Calculated properties

MgNb2O6 [P21/c]
functional: SevenNet-0+D3(BJ) (machine-learned potential)
modulus of rigidity (Hill average): 58.35 GPa
E$_{VRH}$: 152.8 GPa
energy relative to the Pbcn ordering: 34.23 meV per atom
polycrystalline Poisson's ratio ν (Hill average): 0.309
polycrystalline longitudinal sound velocity: 6.582 km/s
polycrystalline transverse sound velocity: 3.459 km/s

B4AlNAs4 [R3m]
functional: SevenNet-0 (machine-learned potential)
modulus of rigidity (Hill average): 57.81 GPa
E$_{VRH}$: 151.4 GPa
c$_{11}$: 233.8 GPa
c$_{12}$: 97.23 GPa
c$_{13}$: 78.77 GPa
c$_{33}$: 218.7 GPa

ordered Si$_{0.5}$Ge$_{0.5}$ [Imm2]
functional: PBEsol
modulus of rigidity (Hill average): 56.43 GPa
E$_{VRH}$: 137.5 GPa
polycrystalline Poisson's ratio ν (Hill average): 0.218
Vickers hardness (empirical model): 8.521 GPa
polycrystalline longitudinal sound velocity: 6.310 km/s

Al1 Ga2 In1 S6 [R3]
functional: MACE-MPA-0 (machine-learned potential)
modulus of rigidity (Hill average): 22.42 GPa
E$_{VRH}$: 61.67 GPa
c$_{11}$: 131.5 GPa
c$_{12}$: 77.54 GPa
c$_{13}$: 47.42 GPa
c$_{33}$: 135.7 GPa